Ti2Pt2PbSi in R3m by PET-OMat-S (machine-learned potential) → elastic constant C44 54.37 GPa, Poisson's ratio (Hill average) 0.324, longitudinal speed of sound in a polycrystal 4.498 km/s, transverse speed of sound in a polycrystal 2.296 km/s, elastic Debye temperature 286.4 K
ordered GeI0.5Br1.5 in P-3m1 by rVV10 → elastic constant C44 7.44 GPa, highest zone-centre vibration of the computed cell 178.0 cm⁻¹, energy of mixing from GeI2 and GeBr2 in the P-3m1 structure 5.446 meV/atom, Poisson's ratio (Hill average) 0.286
ordered Mg0.125Hg0.25Zn0.625Se in P3m1 by PET-OMAD-S+D3(BJ) (machine-learned potential) → elastic constant C44 17.85 GPa, Poisson's ratio (Hill average) 0.349, longitudinal speed of sound in a polycrystal 3.799 km/s, transverse speed of sound in a polycrystal 1.832 km/s, elastic Debye temperature 213.9 K
NaAlVO4 in I-4 by MACE-MPA-0 (machine-learned potential) → elastic constant C44 23.98 GPa, Poisson's ratio (Hill average) 0.299, longitudinal speed of sound in a polycrystal 5.308 km/s, transverse speed of sound in a polycrystal 2.842 km/s, elastic Debye temperature 379.3 K
TiPtCuAl in F-43m by DFT (r2SCAN) → elastic constant C44 97.60 GPa, Poisson's ratio (Hill average) 0.378
ordered SnZn2Se0.5Te2.5 in P3m1 by DFT (PBEsol) → elastic constant C44 25.17 GPa, Poisson's ratio (Hill average) 0.331, longitudinal speed of sound in a polycrystal 3.551 km/s, transverse speed of sound in a polycrystal 1.783 km/s, elastic Debye temperature 205.0 K
BaScGa in P4/nmm by SevenNet-l3i5 (machine-learned potential) (remark: doubtful: it relaxed to a cell whose proportions differ from the given one's by over 8%) → elastic constant C44 13.31 GPa, Poisson's ratio (Hill average) 0.295, longitudinal speed of sound in a polycrystal 3.164 km/s, transverse speed of sound in a polycrystal 1.706 km/s, elastic Debye temperature 177.7 K
BaNiLiGa in R3m by PET-OMat-S (machine-learned potential) → elastic constant C44 5.92 GPa, Poisson's ratio (Hill average) 0.369, longitudinal speed of sound in a polycrystal 3.172 km/s, transverse speed of sound in a polycrystal 1.445 km/s, elastic Debye temperature 170.4 K
ZrVGa in I4/mmm by PET-OMat-S (machine-learned potential) → elastic constant C44 76.02 GPa, Poisson's ratio (Hill average) 0.321
AuIn2AsTe2 in I-4m2 by PET-OMAD-S (machine-learned potential) → elastic constant C44 24.16 GPa, Poisson's ratio (Hill average) 0.353, longitudinal speed of sound in a polycrystal 3.282 km/s, transverse speed of sound in a polycrystal 1.563 km/s, elastic Debye temperature 166.2 K
Al4BAs3Sb2 in R3m by PET-OMat-S (machine-learned potential) → elastic constant C44 28.52 GPa, Poisson's ratio (Hill average) 0.282, Vickers hardness (empirical estimate) 4.615 GPa, longitudinal speed of sound in a polycrystal 5.008 km/s, transverse speed of sound in a polycrystal 2.758 km/s, elastic Debye temperature 316.1 K
Mg2CoPtCu4 in I4/mmm by SevenNet-l3i5 (machine-learned potential) (remark: not the ground state) → elastic constant C44 78.90 GPa, Poisson's ratio (Hill average) 0.343, longitudinal speed of sound in a polycrystal 4.851 km/s, transverse speed of sound in a polycrystal 2.374 km/s, elastic Debye temperature 333.0 K